A Ru atom (in C7H9Ru; bonded to 5 C, and to O and 4 Ru of the surface) of the adsorbed product of the step Ru(EtCp)2 → Ru(EtCp)* + EtCp* on Ru(0001) surface with a 1/4 ML p(2×2) oxygen adlayer in hcp hollow sites (coverage 0.99 per nm²) was studied in RPBE ΔSCF on r2SCAN+rVV10 geometries (remark: its lab check passed, but had no case like this; the product may have lower forms; less sure for a transition metal in a compound), where its Ru 3d5/2 binding energy (referenced to the Fermi level, calibrated to one measured line) equals 279.92 eV and its XPS chemical shift of Ru 3d5/2 from the substrate component equals -0.07 eV. Within PBEsol ΔSCF on r2SCAN+rVV10 geometries, a surface Ru atom (bonded to 6 Al and 4 Ru, and to C and Si of the adsorbate; 0.3 Å above the adsorbate-free surface's top heavy atom) beside reacted SiMe3(NHSiMe3) (split into C5H16NSi2 (on Ru) and CH3 (on Ru)) on bare, unpassivated (110) RuAl (coverage 1.00 per nm²) (remark: its lab check passed, but had no case like this; its calibration, in a metal, may not carry over; other products may be lower) is found to have a Ru 3d5/2 binding energy (referenced to the Fermi level, calibrated to one measured line) of 279.05 eV.